Relaxed structures from a DFT study of the aqueous equilibrium [Cu(H2O)4]⁺ + C9H6NO⁻ ⇌ [Cu(C9H6NO)(H2O)] + 3 H2O; ligand, in any protonation state: 8-hydroxyquinolinate

They can include metastable forms and fragments. Learned potentials proposed many of the starting structures.

A dissolved species (9 C, 1 Cu, 8 H, 1 N and 2 O atoms, singlet), relaxed in B3LYP-D4 in a continuum of water:
21
pbc="F F F"
Cu -2.068 1.333 0.77
O -1.117 -0.151 2.041
C -0.102 -0.628 1.374
C 0.764 -1.618 1.87
C 1.85 -2.105 1.114
C 2.126 -1.635 -0.159
C 1.29 -0.635 -0.719
C 1.49 -0.09 -2.015
C 0.637 0.88 -2.497
C -0.43 1.319 -1.686
N -0.645 0.83 -0.469
C 0.185 -0.134 0.037
H 0.577 -2.012 2.872
H 2.489 -2.876 1.554
H 2.969 -2.015 -0.74
H 2.326 -0.452 -2.62
H 0.769 1.314 -3.489
H -1.121 2.087 -2.043
O -3.612 2.259 1.575
H -4.3 2.567 0.963
H -4.079 1.762 2.267

A dissolved species (9 C, 1 Cu, 8 H, 1 N and 2 O atoms, singlet), relaxed in B3LYP-D4 in a continuum of water:
21
pbc="F F F"
Cu -2.743 -0.818 -0.181
O -1.713 0.712 1.522
C -0.401 0.787 1.187
C 0.512 1.546 1.896
C 1.87 1.593 1.506
C 2.313 0.883 0.41
C 1.399 0.096 -0.338
C 1.8 -0.653 -1.474
C 0.871 -1.401 -2.163
C -0.467 -1.404 -1.72
N -0.885 -0.716 -0.66
C 0.022 0.038 0.046
H 0.167 2.111 2.765
H 2.566 2.202 2.087
H 3.359 0.912 0.099
H 2.846 -0.624 -1.785
H 1.143 -1.988 -3.04
H -1.218 -1.991 -2.253
O -4.55 -0.97 0.208
H -1.908 1.252 2.306
H -4.984 -1.569 -0.417

A dissolved species with 12 outer waters (9 C, 1 Cu, 32 H, 1 N and 14 O atoms, singlet), relaxed in B3LYP-D4 in a continuum of water:
57
pbc="F F F"
Cu 0.162 1.138 -1.69
O 0.782 -0.73 -0.632
C 1.943 -1.087 -1.143
C 2.661 -2.206 -0.712
C 3.903 -2.553 -1.289
C 4.465 -1.802 -2.305
C 3.779 -0.653 -2.779
C 4.282 0.177 -3.816
C 3.563 1.279 -4.225
C 2.33 1.565 -3.601
N 1.83 0.81 -2.629
C 2.523 -0.293 -2.202
H 2.24 -2.816 0.091
H 4.426 -3.439 -0.917
H 5.424 -2.071 -2.75
H 5.24 -0.072 -4.278
H 3.924 1.935 -5.019
H 1.742 2.433 -3.908
O -1.498 1.854 -0.975
H -2.3 1.536 -1.477
H -1.652 1.589 -0.021
O 0.765 0.485 1.71
H -0.186 0.746 1.774
H 0.815 0.005 0.832
O -0.88 -3.238 2.42
H -0.635 -4.164 2.565
H -0.123 -2.701 2.78
O -1.153 -2.508 -0.273
H -0.408 -1.857 -0.412
H -1.065 -2.795 0.663
O -3.958 -0.376 1.851
H -3.723 -1.099 2.48
H -3.905 -0.792 0.959
O -3.245 -2.442 3.554
H -2.374 -2.752 3.202
H -3.059 -2.142 4.457
O -0.413 4.267 0.132
H -0.862 3.595 -0.418
H 0.421 3.817 0.415
O -3.581 0.781 -2.248
H -3.632 -0.056 -1.717
H -4.424 1.233 -2.093
O -3.564 -1.453 -0.681
H -4.137 -2.182 -0.961
H -2.654 -1.856 -0.553
O -1.845 1.285 1.601
H -2.018 2.173 1.993
H -2.639 0.71 1.766
O 1.139 -1.674 3.3
H 1.016 -0.838 2.776
H 1.043 -1.411 4.228
O 1.85 2.884 0.937
H 1.501 2.018 1.268
H 2.282 3.291 1.702
O -1.933 3.922 2.396
H -2.779 4.383 2.284
H -1.406 4.15 1.588

A dissolved species with 12 outer waters (9 C, 1 Cu, 32 H, 1 N and 14 O atoms, singlet), relaxed in B3LYP-D4 in a continuum of water:
57
pbc="F F F"
Cu -0.138 0.67 -1.975
O 0.422 2.012 0.002
C 1.716 2.347 -0.14
C 2.435 3.041 0.823
C 3.793 3.37 0.616
C 4.443 3.016 -0.548
C 3.738 2.305 -1.555
C 4.345 1.916 -2.777
C 3.611 1.231 -3.72
C 2.263 0.922 -3.443
N 1.659 1.267 -2.309
C 2.365 1.959 -1.356
H 1.936 3.333 1.748
H 4.327 3.916 1.397
H 5.491 3.269 -0.716
H 5.393 2.169 -2.953
H 4.045 0.919 -4.67
H 1.664 0.374 -4.173
O -1.795 -0.181 -1.76
H 0.004 2.4 0.841
H -2.42 -0.037 -2.496
O -2.319 -3.979 0.475
H -3.099 -3.398 0.643
H -1.823 -3.522 -0.248
O -3.318 2.378 1.526
H -3.129 1.447 1.223
H -3.921 2.284 2.278
O -0.348 -0.878 2.006
H -0.527 -1.781 2.357
H 0.297 -1.041 1.273
O -0.888 -2.608 -1.444
H -0.753 -3.028 -2.306
H -1.293 -1.698 -1.638
O 1.871 -3.838 1.72
H 0.952 -3.851 2.082
H 1.994 -4.707 1.311
O -0.711 2.973 2.128
H -1.676 2.798 1.996
H -0.416 2.335 2.823
O -4.352 -2.184 1.03
H -5.041 -2.12 0.352
H -3.781 -1.38 0.897
O 0.2 1.028 3.848
H 1.157 1.104 3.975
H 0.08 0.288 3.198
O 1.339 -1.714 -0.014
H 0.616 -2.058 -0.587
H 1.621 -2.492 0.518
O -2.66 -0.097 0.7
H -2.372 -0.095 -0.27
H -1.848 -0.362 1.197
O -0.724 -3.559 2.591
H -1.351 -3.775 1.843
H -1.099 -3.961 3.388
O -3.639 0.245 -3.935
H -3.837 1.191 -4.015
H -4.5 -0.165 -3.758

A dissolved species with 12 outer waters (9 C, 1 Cu, 34 H, 1 N and 15 O atoms, singlet), relaxed in B3LYP-D4 in a continuum of water:
60
pbc="F F F"
Cu 0.465 1.251 -0.612
O 0.824 -0.894 0.099
C 1.963 -0.86 0.772
C 2.586 -2.004 1.276
C 3.797 -1.928 2.002
C 4.414 -0.717 2.25
C 3.824 0.477 1.759
C 4.388 1.762 1.975
C 3.764 2.882 1.468
C 2.573 2.726 0.727
N 2.019 1.538 0.507
C 2.607 0.409 1.013
H 2.115 -2.973 1.103
H 4.245 -2.853 2.376
H 5.346 -0.656 2.817
H 5.316 1.845 2.546
H 4.172 3.882 1.619
H 2.068 3.595 0.303
O -1.048 -0.348 2.042
O -0.924 1.408 -1.956
H -0.973 0.613 2.236
H -0.384 -0.528 1.333
H -1.618 0.689 -1.908
H -1.409 2.279 -1.966
O -2.708 -0.552 -1.807
H -3.533 -0.354 -2.275
H -2.969 -0.729 -0.859
O -2.275 3.722 -1.756
H -2.978 3.842 -2.412
H -2.728 3.403 -0.941
O -1.033 2.423 2.474
H -1.383 2.683 3.339
H -1.788 2.53 1.848
O -3.329 -1.007 0.768
H -2.517 -0.704 1.258
H -3.322 -1.987 0.895
O -1.149 -2.67 -2.799
H -1.732 -1.932 -2.513
H -0.25 -2.269 -2.84
O 1.38 -1.498 -2.519
H 1.149 -1.241 -1.591
H 1.269 -0.678 -3.055
O 0.801 0.753 -4.049
H 0.152 1.099 -3.397
H 1.497 1.427 -4.091
O -0.471 -3.305 -0.143
H -0.749 -3.229 -1.084
H 0.005 -2.451 0.021
O -2.988 2.352 0.514
H -2.548 1.588 0.106
H -3.845 1.977 0.837
O -2.882 -3.703 1.031
H -1.963 -3.583 0.669
H -2.76 -3.974 1.953
O -5.148 0.914 1.412
H -5.909 0.879 0.813
H -4.613 0.107 1.202
O 4.068 -1.825 -1.814
H 3.14 -1.714 -2.127
H 3.977 -1.891 -0.851
